Q: What does r²SCAN give for monoclinic KHS (potassium bisulfide) [No. 11]?
A: The mean distance from the K site to its 10 nearest neighbours is 3.210 Å.

Q: What does r²SCAN give for monoclinic KTlS₅ [No. 8]?
A: The mean distance from the K site to its 10 nearest neighbours is 3.507 Å.